{"formula": "MnP-type VS", "case": "sheared by +0.75% between the [001] and [100] axes", "xc": "DFT-PBEsol", "electronic density of states near the Fermi level (within about 0.2 eV) [states/eV per atom]": 0.899, "strain energy Es [meV atom⁻¹]": 0.342, "τ [GPa]": 1.120}